{"compound": "V4AuAlB2", "space_group": "Amm2", "method": "MACE-MPA-0 (machine-learned potential)", "volume [Å³/atom]": 12.9}
{"compound": "CuAu-type NiPt", "system": "substitutional silver impurity at the nickel site, on 1 of 16 sublattice sites", "method": "r2SCAN+rVV10", "density of states within about 0.4 eV of the Fermi level [states/eV per atom]": 1.002, "spin polarisation near the Fermi level [%]": -59.31, "net spin moment of the cell [μB]": 19.94, "largest spin moment on one atom [μB]": 1.030}
{"compound": "D022 TaAl3", "system": "substitutional vanadium impurity at the tantalum site, on 1 of 9 sublattice sites", "method": "LDA+SOC", "density of states within about 0.4 eV of the Fermi level [states/eV per atom]": 0.198}
{"compound": "Rh3Zn", "space_group": "P63/mmc", "system": "neutral carbon in an interstitial position, 24-atom cell, Rh-rich growth conditions", "method": "r2SCAN", "remark": "doubtful", "formation energy [eV]": 0.24}